Simulation summary

rock-salt CoO (space group Fm-3m) | r²SCAN+U+rVV10 | formation energy from the elements: -1.2 eV/atom [measured: formation enthalpy -237.9 kJ/mol]
Cs₂HgO₂ (space group I4/mmm, no. 139) | r²SCAN | formation energy from the elements: -1.2 eV/atom
Ta₃Co₄Si₂ (space group Cm, no. 8) | r²SCAN | formation energy from the elements: -0.5 eV/atom
Eu₂I₃Cl (space group Pmc2₁, no. 26) | r²SCAN+rVV10 | formation energy from the elements: -2.1 eV/atom
MnRhO₃ (space group R3, no. 146) | r²SCAN+U | formation energy from the elements: -1.5 eV/atom
HgPdF₆ (space group R-3, no. 148) | r²SCAN+rVV10 | formation energy from the elements: -1.6 eV/atom
Ba₂Cu₂ThSe₅ (space group C2/m, no. 12) | r²SCAN | formation energy from the elements: -1.7 eV/atom
Ba₂ScAlTe₃Se₂ (space group Cmc2₁, no. 36) | r²SCAN+rVV10 | formation energy from the elements: -1.7 eV/atom
BiXeF₉ (space group P-1, no. 2) | r²SCAN+D4 | formation energy from the elements: -1.4 eV/atom
Sr₃CaB₈O₁₆ (space group P1, no. 1) | r²SCAN | formation energy from the elements: -2.9 eV/atom
CrV3AsSe3 (space group P3m1) | r²SCAN | formation energy from the elements: -0.9 eV/atom
NbVMn (space group Imma) | r²SCAN | formation energy from the elements: -0.1 eV/atom
BaOs2B2 (space group I4/mmm) | PBE | formation energy from the elements: -0.2 eV/atom
Mg2PCl (space group R-3m) | r²SCAN+rVV10 | formation energy from the elements: -1.2 eV/atom
sodium tetrahydroxyborate (space group C2, no. 5) | r²SCAN | formation energy from the elements: -1.6 eV/atom [measured: NaH4BO4 (P-1): formation enthalpy -378 kcal/mol (298 K)]
AgScSe₂ (space group R-3m, no. 166) | r²SCAN+D4 | formation energy from the elements: -1.3 eV/atom
Li₂TiSe₃ (space group C2/m, no. 12) | r²SCAN | formation energy from the elements: -1.4 eV/atom
lithium hydride (space group I-43d, no. 220) | PBE | formation energy from the elements: -0.3 eV/atom [measured: LiH (NaCl type, Fm-3m): formation enthalpy -91 kJ/mol, or -0.472 eV/atom (298 K)]
Th₂OsI₂ (space group R-3m, no. 166) | HSE06+D3 | formation energy from the elements: -0.9 eV/atom
SrCo₂O₆ (space group P-31m, no. 162) | r²SCAN | formation energy from the elements: -1.4 eV/atom
Ba₃TeS₂ (space group P-3m1, no. 164) | r²SCAN+rVV10 | formation energy from the elements: -2.3 eV/atom
Ba2Rh9In7 (space group P6mm), no spin | r²SCAN | formation energy from the elements: -0.4 eV/atom
BeAlGeN₃ (space group Cc, no. 9) | PBE | formation energy from the elements: -0.8 eV/atom
La2AgAl (space group Fm-3m) | PBE | formation energy from the elements: -0.3 eV/atom